Simulation summary

Compound & Symmetry & Case & Theory & Remark & Result & expt. \\
\hline
Ni$_{3}$Fe & I4/mmm, tetragonal & at the lattice parameters of Ni$_{3}$Al & r2SCAN meta-GGA & - & average nearest-neighbor distance 2.468 Å; mean bond length between the Fe site and its 12 nearest neighbours 2.499 Å & - \\
baddeleyite-type TiO2 & P21/c & - & r2SCAN meta-GGA & doubtful & hole effective mass (harmonic mean over directions) 2.210 m_e & TiO2 (anatase, I41/amd): hole mass = 0.8 m_e (298 K) \\